Calculated properties

crystal, space group, case, theory, remark, result, experiment
monoclinic GeSi5, "Pm, #6", strained +1.2% in shear between [010] and [001], GGA-PBE, -, hole mass (harmonic mean over directions) 0.202 m_e, -
orthorhombic ZnNa2Se2, "Ibam, #72", with the lattice vectors of Na2ZnS2, GGA-PBE, -, hole mass (harmonic mean over directions) 0.478 m_e, -
monoclinic Ge4SSe2Te, "Pm, #6", uniaxial strain ∥ [100]: +3.6%, PBE+D2, -, hole mass (harmonic mean over directions) 0.764 m_e, -
monoclinic Ga5YN6, "C2/m, #12", -, rev-vdW-DF2, doubtful, hole mass (harmonic mean over directions) 0.644 m_e, -
rhombohedral Zr2BiNaO6, "R3, #146", -, r2SCAN+rVV10, -, hole mass (harmonic mean over directions) 3.444 m_e, -
β-Si3N4, -, -, r2SCAN+D3(BJ), -, hole mass (harmonic mean over directions) 1.017 m_e, -
orthorhombic Ti2ZrPb3O9, "Cmmm, #65", -, LDA+U, doubtful, hole mass (harmonic mean over directions) 0.487 m_e, -
hexagonal ZnK6S4, "P63mc, #186", uniaxial strain ∥ [11-20]: +0.75%, GGA-PBEsol, doubtful, hole mass (harmonic mean over directions) 1.350 m_e, -
monoclinic Al3In2Sc2N7, "Cm, #8", -, GGA-PBEsol, -, hole mass (harmonic mean over directions) 0.522 m_e, -
orthorhombic TiZrBa2O6, "Pmm2, #25", -3% isotropic strain within the (001) plane, GGA-PBE, doubtful, hole mass (harmonic mean over directions) 1.316 m_e, -
Na2GeO3, Cmc21, +0.75% biaxial strain in the (001) plane, GGA-PBE, -, "hole mass (harmonic mean over directions) 3.395 m_e; energy relative to the unstrained cell 0.435 meV/atom; mean in-plane stress, positive in tension 0.790 GPa", -
rhombohedral GaBN2, "R3m, #160", pressurized to 5 GPa, DFT-LDA, -, hole mass (harmonic mean over directions) 0.609 m_e, -
W3MoS8, P-6m2, +2.4% biaxial strain in the (0001) plane, GGA-PBE, -, hole mass (harmonic mean over directions) 0.585 m_e, -
monoclinic Ge4S2SeTe, "Pm, #6", +1% isotropic strain within the (001) plane, GLLB-SC, -, hole mass (harmonic mean over directions) 0.824 m_e, -
rhombohedral GaAlIn2O6, "R-3, #148", pressurized to 15 GPa, rev-vdW-DF2, -, hole mass (harmonic mean over directions) 1.416 m_e, -
2H-SiC, -, "+1.6% (10-10) biaxial strain, out-of-plane dimension fixed", revTPSS, -, hole mass (harmonic mean over directions) 0.649 m_e, "unstrained SiC (α, hexagonal, P63mc): hole mass = 1 m_e"